When the CsCl-type RuAl(110) / 4 atomic planes of rock-salt TiN(001) / CsCl-type RuAl(110) junction (listed from the bottom up, matched at 7:10:7 surface cells, strained by up to 0.9%, each crystal's close-packed rows turned from the last one's by 9° then 9°) is calculated with GGA-PBEsol (remark: the same calculation in r2SCAN missed its lab check; an idealized interface; a lower structure may exist), the lower-interface work of adhesion, RuAl/TiN is 2.25 J/m^2. We ran HSE06 hybrid DFT on the point defect Agᵢ in tausonite (strontium titanate) (remark: a further charge may be stable; a lower state may be missing; this method missed its lab check) and found that its upper limit of the stable charge-state range is 3 e and its lowest stable charge state is 0.00 e. When V_O near the interfaces of a HfO₂/SiO₂ bilayer on Si(110) (0.4 Å into the amorphous SiO2 from interface 3, the second interface of SiO2 with HfO2, total charge 0, reaction: Si-Si + H2 → Si-H + H-Si) is calculated with HISS (remark: one path at one site in one model; not checked against measurements), the transition-state energy relative to the isolated neutral site and gas-phase H₂ is 2.82 eV and the final-state energy on the reaction path, measured from the unreacted neutral site and isolated H₂ is 0.02 eV. We ran PBEsol (partly with r2SCAN force constants) + T-matrix and Boltzmann transport on Na on In's site in bixbyite In2O3 (Ia-3) (C2-symmetric In site, charge -2, no free-carrier scattering, 1e20 defects/cm³) (remark: the same calculation in r2SCAN missed its lab check on dopants that give free carriers; the defect's scattering is probably a little low; the change in the bonds probably reaches beyond the atoms calculated) and found that its lattice thermal conductivity κL at 300 K including only the force-constant perturbation of the defect is 11.1 W/mK. When the reaction Al(C2H5)3F* → Al(C2H5)3* + F* on Al/Ru-terminated RuAl(110) is calculated with harmonic transition-state theory on optB88-vdW//rev-vdW-DF2 (remark: the same calculation in rev-vdW-DF2 missed its lab check on barriers), the log10 of the backward rate constant in site⁻¹ s⁻¹ at 300 °C and unit coverages is 11.2. When an O atom (bonded to 1 In, 1 Ga and 1 Zn; 3.01 Å from the defect) at an O vacancy holding one H (charge -1; as H on metal; the missing O was bonded to 3 Ga and 1 Zn; nearest metals Ga at 1.5 Å, Ga at 1.8 Å, Zn at 2.2 Å, Ga at 2.4 Å and Zn at 3.4 Å) in amorphous phase of In-Ga-Zn-O with 1:4:1 cation stoichiometry is calculated with LAK on r2SCAN geometries (remark: such values missed their lab check; a learned potential made the glass; it may ionize in a larger cell; metals trap two of the electrons, and in HSE06 such forms are almost never as stable as charge +1), the ¹⁷O quadrupolar coupling constant C_Q is 4.84 MHz. When Al₀.₇₅Sc₀.₂₅N (wurtzite), Zr content 6.25% of cation sites, compensating cation vacancies 2.08% of cation sites ((0001) film at -2% biaxial strain, one quasi-random Al32Sc12Zr3N48 cell, uniform polarization reversal through the layered hexagonal structure) is calculated with r2SCAN+rVV10 (remark: this method missed its lab check; real films switch at far lower fields), the ideal coercive field from the steepest point of the switching energy profile, forward is 28.2 MV/cm and the backward intrinsic coercive field (maximum-slope estimate from the switching path) is 27.9 MV/cm. When the band of the O-H stretch of hydrogen-bonded OH bonded to two Al (the lower in wavenumber of 2 such; one mode per cell) at the reacting site after the step O-H* + O-HfCl3* → (O)2HfCl2* + HCl (earlier: HfCl4 binds at O-H and loses Cl as HCl) on hydroxylated α-Al2O3(0001), with 15.3 bridging OH per nm² (1.4 nm² cell) is calculated with rev-vdW-DF2 (remark: not checked against measurements; the product may have lower forms), the IIR per cell (E ⊥ surface) is 98 km/mol. We ran harmonic transition-state theory on r2SCAN+rVV10//rev-vdW-DF2 on the reaction Ir(MeCp)(cod)* → Ir(MeCp)* + cod* on Ir(111) precovered with 5.0 O per nm² (1.61 nm² cell, cod: 1,5-cyclooctadiene) (remark: the same calculation in rev-vdW-DF2 missed its lab check on clean surfaces' barriers; the barrier may be too high, as the path starts above the reactants' lowest state; DFT didn't follow the whole path; may be too fast, as any rise to the separated fragments isn't counted) and found that its log10 kf(200 °C) in s⁻¹ is -7.6, its log10 kf(300 °C) in s⁻¹ is -3.9, its log10 kf(400 °C) in s⁻¹ is -1.3 and its log10 of the reactive sticking coefficient at 300 °C, neglecting site blocking by the layer is -6.2. When the gas-phase dissociative electron attachment e⁻ + Cr(C2Me2)(CO)4 → Cr(CO)4⁻ + MeC≡CMe (C2Me2: 2-butyne) is calculated with B2GP-PLYP-D3(BJ)//ωB97X-D3(BJ) (remark: not checked against measurements; spin-contaminated), the Eth (thermochemical, 0 K) is 0.48 eV. We ran HISS on interstitial H near the interface of pseudomorphic Si on Si0.75Ge0.25(001) (6.8 Å into the Si from interface 1, bonded to 2 Si at charge +1, bonded to 1 Si at charge -1, Fermi level at the VBM of Si0.75Ge0.25, against H2 molecules) (remark: one site in one model; its depth differs with its charge; not checked against measurements) and found that its E_f (q = +1) is 0.88 eV. We ran PBEsol ΔSCF on HSE06 geometries on a Zn atom (bonded to 4 O at 1.94 to 2.05 Å; 2.9 Å from the defect's centre; 0.3 Å into the amorphous InGaZnO4 from the interface) at C on O's site with added H (charge +7; 2.8 Å into the amorphous InGaZnO4 from the interface) in a stack of amorphous Al₂O₃ on an amorphous InGaZnO₄ substrate (remark: atoms' shifts narrowly missed their lab check; one small model of the interface; includes a wider rearrangement of the stack; an unsure alignment; atoms move off their sites) and found that its ΔBE(Zn 2p) vs. the interior mean of defect-free amorphous InGaZnO₄ is 1.86 eV, its Zn 2p ΔBE (initial-state part, ref. mean BE inside a-InGaZnO₄ without the defect) is 1.67 eV and its screening contribution to the Zn 2p binding-energy shift with respect to the average inside the a-InGaZnO₄ without the defect is 0.19 eV.